Computed values

DFT-PBEsol gives a perovskite SrTiO₃/BaTiO₃ (111) superlattice (3 and 1 cation planes in turn, stress-free, space group Cm, pseudocubic axes a ≤ b ≤ c, single domain at 0 K and fixed strain) (remark: the same calculation in r2SCAN+rVV10 missed its lab check; functionals disagree over twofold along one direction; the cell is polar, so this may be a frozen ferroelectric's response; its symmetry isn't settled; omits the quantum motion that keeps real SrTiO3 non-polar) an ε_a(0) of 205 and a static κ along the b axis of 205.